First-principles data

formula; space group; case; theory; result
CsCl-type HfRu(110) slab; -; -; DFT (r2SCAN); E_ads(F) from r2SCAN -2.257 eV
Al2 Cu2 S1 Se3; #5; -; hybrid DFT (HSE06); "theoretical direct gap Eg^dir 2.46 eV; theoretical band gap with SOC 2.44 eV; density 4.43 g/cm³; E_compound − E_competing phases 5 meV per atom"
N4 O1 Ti5(001) slab; #71; -; DFT (r2SCAN); γ_surf 1.8 J m-2
Au1 In1 O2; #194; -; DFT (r2SCAN); "density 9.68 g/cm³; crystal binding energy relative to isolated atoms 4.05 eV/atom"
Ca3 P4 Zn2; #12; -; HSE06 with spin-orbit coupling where it matters, averaged at 300 K, over all directions; direction-averaged hole mass from HSE06 0.32 m0
B1 Rh1(10-12) slab; #194; -; RPBE; RPBE E_ads(H2O, molecular) -0.24 eV
Cd2 Si1 Te4(001) slab; #82; -; DFT (r2SCAN); γ_surf 0.3 J m-2
Au1 Pd1 Sn2; #164; -; DFT (r2SCAN); "density 10.54 g/cm³; E_compound − E_competing phases -11 meV per atom; crystal binding energy relative to isolated atoms 3.84 eV/atom; N(EF) 0.32 per eV per atom"
orthorhombic perovskite LaScO3(100) slab; -; against: SiC; G0W0 from r²SCAN, with the vacuum from r²SCAN; "E_vac − E_VBM at the G0W0 level 7.24 eV; electron affinity χ at the G_0W_0 level 0.26 eV"
TlIn5S7; P21/m; -; hybrid DFT (HSE06); "theoretical direct gap Eg^dir 1.34 eV; theoretical band gap with SOC 1.32 eV"
Ba5 Nb4 O15; #164; -; DFT (r2SCAN); bulk modulus B 122 GPa
La4 S1 Sb3(01-18) slab; #166; -; RPBE; adsorption energy of atomic nitrogen at the GGA-RPBE level 0.37 eV
ferberite (FeWO4); -; -; DFT (r2SCAN); net magnetization 0.0 μ_B/atom
Ir1 Sn1 Ti1(210) slab; #216; -; DFT (r2SCAN); γ_surf 1.5 J m-2
La8Ge3SbTe4; R-3m; -; r²SCAN+rVV10; E_f -1.6 eV/atom
Bi5Ta3O15; Pnc2; -; r²SCAN+rVV10; average volume per atom 14 Å³/atom